HSE06 on r²SCAN geometries predicts that an O atom (bonded to 1 In, 1 Ga and 1 Zn; 3.48 Å from the defect) at interstitial H (charge -1; as a hydroxyl; nearest metals Ga at 2.5 Å, Ga at 2.7 Å, In at 2.7 Å, Ga at 3.3 Å and Zn at 3.3 Å) in amorphous InGaZnO4 of low density (5.24 g/cm³) (remark: such values missed their lab check; a learned potential made the glass; metals trap two of the electrons, and in HSE06 such forms are almost never as stable as charge +1; includes a lasting rearrangement of the glass) has a quadrupole coupling C_Q of ¹⁷O of 5.56 MHz.